Calculated properties

2H-AlN, zirconium-carbon pair (Zr<sub>Al</sub>–C<sub>N</sub>), charge -1, spin 1/2, about Cs symmetry, nucleus: Al with 4 N at 1.86 to 1.91 Å, 3.01 Å from the atom with the most spin by DD-PBE0 on HSE06 geometries -> quadrupole coupling constant C<sub>Q</sub>(²⁷Al) -2.15 MHz, spin density integrated over the atom's Voronoi cell 0.018 electrons